PBEsol+U+V predicts that FeS2O6F2 (space group C2, no. 5) has a d share of the valence-band top by PBEsol+U+V of 9 %, a mean U by linear response of 8.27 eV and a mean V to the ligands by linear response of 1.44 eV.